Mn1 O8 Sb1 Ti2 (space group Cmmm, orthorhombic) / r²SCAN+U shifted to the HSE06 gap / theoretical excess of the optical onset over the energy gap: 0.20 eV / direct absorption onset at α = 10 μm⁻¹: 3.70 eV / α at 589 nm (direct transitions only): 0.00 per μm / η_max of an ideal 0.5 μm thick solar cell (direct transitions only): 3.6 %
Al1 P1 Se4 (space group C2/c, monoclinic) / r²SCAN+rVV10 shifted to the HSE06 gap / theoretical excess of the optical onset over the energy gap: 0.39 eV / direct absorption onset at α = 10 μm⁻¹: 3.41 eV / α at 589 nm (direct transitions only): 0.00 per μm / η_max of an ideal 0.5 μm thick solar cell (direct transitions only): 9.2 %
C8H12BiCu2I5N4 (space group P-1, triclinic) / r²SCAN shifted to the HSE06 gap with spin–orbit coupling / theoretical excess of the optical onset over the energy gap: 0.04 eV / direct absorption onset at α = 10 μm⁻¹: 2.39 eV / α at 589 nm (direct transitions only): 0.00 per μm / η_max of an ideal 0.5 μm thick solar cell (direct transitions only): 15.4 %
Bi2 Cs4 Zn1 (space group C2221, orthorhombic) / r²SCAN+rVV10 shifted to the HSE06 gap / theoretical excess of the optical onset over the energy gap: 0.52 eV / direct absorption onset at α = 10 μm⁻¹: 2.05 eV / α at 589 nm (direct transitions only): 13 per μm / η_max of an ideal 0.5 μm thick solar cell (direct transitions only): 17.9 %